Calculated properties

Crystal  Symmetry  Functional  K0 [GPa]
orthorhombic WBaRaO5  Pnma  r2SCAN meta-GGA  85